First-principles data

Task: estimate the B3LYP-D4/C-PCM with no outer waters result for aqueous-phase [MnF(OH)(H2O)4]+ (OC-6 geometry, quintet).
Answer: Mn–F bond length 1.829 Å, Mn–OH distance 1.818 Å, shortest Mn–O(aqua) bond length 2.126 Å and longest Mn–O(aqua) distance 2.164 Å

Q: What does B3LYP-D4/C-PCM with no outer waters give for aqueous [MnF(OH)(H2O)4] (octahedral, sextet)?
A: The Mn–F bond length is 2.014 Å, the Mn–OH distance is 2.037 Å, the shortest Mn–O(aqua) bond length is 2.329 Å and the longest Mn–O(aqua) distance is 2.337 Å.